formula & space group & system & theory & result & experiment \\
\hline
La2O2(SO4) & C2/c & - & HSE & computed min. direct gap 6.98 eV & band gap 5.3 eV (monoclinic) \\
AcTeSe & P4/nmm & wavelength: 1064, thickness: 10 & r²SCAN & a* 33; b* 26; chroma √(a*² + b*²) 42; total solar absorptance of a smooth, flat surface 48 %; visible light transmission (VLT) at 10 nm film thickness 90 %; hyperbolic bandwidth 1.85 eV & - \\